C8H6I4 [P-1] (4.5 GPa) was studied in rVV10 (remark: without LO-TO splitting), where its top optical phonon equals 3109 cm⁻¹. Within mBEEF, BiCa5O2P [Cm] is found to have an energy of formation of -1.94 eV per atom.